Calculations on the elementary step CCHCHC(O)CHC* + O* → CCHC(O)CHCC* + OH* on Mo(110) with optB88-vdW//rev-vdW-DF2 (remark: not checked against measurements) yield a reaction energy with each species adsorbed separately of 1.11 eV.